DFT results

GGA-PBE gives Ag2 Li1 (No. 164) a compression modulus of 60 GPa.
MACE-MPA-0 (machine-learned potential) gives neutral H at an interstitial site in zinc-blende cadmium oxide (32-atom host supercell, O-rich regime) a formation enthalpy of -0.51 eV.
HSE06@PBE predicts that Al2 Ga1 N3 (010) (No. 44) (4.7 Å thick film) has an E_vac − E_VBM of 6.24 eV.
MACE-MPA-0+D3(BJ) (machine-learned potential) gives Ga2 P1 Sb1 (No. 26) a Debye temperature (elastic) of 310.5 K.
GGA-PBEsol gives the (11-20) surface of IrAl3 (R-3m) (4.3 Å film) an electron work function of 4.50 eV.
optB86b-vdW gives a two-dimensional crystal of Hf1 S2 Ta1 Te2 (No. 10) (1L nanosheet) (remark: doubtful: it includes the strain energy of another functional's geometry) a ΔH_f of -0.87 eV per atom.
PBE+rVV10L predicts that Na7 W1 (No. 200) (remark: doubtful) has a D(E) averaged from about 0.4 eV below to about 0.4 eV above E_F of 1.220 states/eV per atom.
PET-OMAD-S (machine-learned potential) gives Sb1 Te4 V1 (No. 31) (remark: without LO-TO splitting) an ω_max(Γ) of 258 1/cm.
HSE06@PBE gives w-boron nitride (10-10) (No. 186) (4.4 Å thick film) a conduction band minimum below the vacuum level of 1.02 eV. Measurements on BN (cubic, F-43m) find an electron affinity of -0.3 eV.
GGA-PBEsol gives the (010) surface of SnSi2Ge3 (Imm2) (6.1 Å film, hydrogen-capped) a conduction band minimum below the vacuum level of 3.33 eV.
GGA-PBEsol gives a neutral Cu vacancy (site 1 of 2) in Cu6ZnGe (P-6m2) (24-atom cell) a mean outward displacement of first-shell atoms from the defect site of -0.026 Å and a largest host-atom relaxation distance of 0.062 Å.
LDA gives B2 PtAl (110) (13.0 Å thick film) an electron work function of 4.82 eV.
SevenNet-l3i5 (machine-learned potential) gives C1 Hf3 N2 (001) (No. 71) (9.6 Å thick film) a surface energy γ of 1.89 J/m2.
PBE+D3(BJ) gives a neutral P-on-Cl antisite (site 3 of 3) in Bi1 Ca6 Cl6 P1 (No. 123) (simulation box of 28 atoms) (remark: doubtful: the moment doesn't fit the electron count, so bands are partly filled on this k-mesh) a net spin magnetic moment per cell of 1.511 μB and a maximum atom-resolved spin moment of 1.305 μB.
PBE+D3(BJ) gives a two-dimensional crystal of Ga1 In1 Se2 (No. 160) (thickness of 4 layers) an average nearest-neighbor distance of 2.573 Å, a thickness between the outermost atoms of 29.57 Å and an average layer-to-layer distance of 8.148 Å.
GGA-PBE gives C1 Se1 Ta2 (11-20) (No. 187) (7.9 Å thick film) an electron work function of 3.98 eV.